| Compound | Symmetry | Functional | Remark | Formation energy per atom [eV/atom] |
|---|---|---|---|---|
| trigonal Al2 Bi5 In4 P1 | P3m1 | HSE | - | 0.0 |
| trigonal calcium scandium copper silicide (CaScCu2Si2) | P-3m1 | MACE-MPA-0 (machine-learned potential) | - | -0.5 |
| monoclinic calcium tantalum oxide (Ca3Ta2O8) | C2/m | GGA-PBEsol | - | -3.0 |
| tetragonal F4 Fr5 H1 | I4/m | GGA-PBEsol | - | -2.1 |
| triclinic Au2 S3 Se1 Sn1 Zn1 | P1 | WC | doubtful: it includes the strain energy of another functional's geometry | -0.2 |
| cubic Ca-Li-Sc-In compound CaLiScIn | F-43m | RPA@r2SCAN | - | -0.2 |
| BeAl2Se4 | I-4 | GGA-PBEsol | - | -0.8 |
| cubic ordered Mg0.75Hg0.25S | P-43m | r²SCAN | - | -1.3 |
| AlPd3 | Pm-3m | HSE | - | -0.7 |
| tetragonal Ag1 Hg1 Li1 S4 Si1 | I-4 | HSE | - | -0.7 |
| hexagonal La-Cu-Al compound LaCu3Al2 | P6/mmm | r2SCAN+SOC | - | -0.3 |
| orthorhombic cobalt hafnium zirconium silicide (Co4HfZrSi4) | Cmmm | mBEEF | - | -0.7 |
| monoclinic P6 Si5 Sn1 | Cm | r²SCAN | doubtful: it includes the strain energy of another functional's geometry | -0.1 |
| orthorhombic Ca3 O1 Si1 | Imma | GGA-PBEsol | - | -1.5 |
| monoclinic Ag2 Ba1 S1 Se3 Si1 | Cm | GGA-PBEsol | - | -0.8 |
| orthorhombic Mg-Y-Al compound MgYAl4 | Immm | SevenNet-l3i5 (machine-learned potential) | - | -0.3 |
| cubic hafnium selenide (HfSe) | F-43m | SCAN | doubtful: it includes the strain energy of another functional's geometry | -0.4 |
| orthorhombic Al1 As2 Ga3 Sb2 | Cmm2 | PET-OMAD-S (machine-learned potential) | - | -0.2 |
| SrCaO2 | I41/amd | DFT-LDA | doubtful: it includes the strain energy of another functional's geometry | -3.2 |
| GaPSiS | P3m1 | r2SCAN+D3(BJ) | - | -0.5 |
| rhombohedral C6 Si5 Zr1 | R3 | RPA@r2SCAN | - | -0.2 |
| monoclinic zirconium cobalt germanide (Zr2CoGe) | P21/m | HSE | - | -0.5 |
| tetragonal Zr-Li compound Zr5Li | P4/mmm | r2SCAN+SOC | - | 0.1 |
| trigonal Pb1 S1 Se1 Zn1 | P3m1 | PET-OMAD-S (machine-learned potential) | - | -0.6 |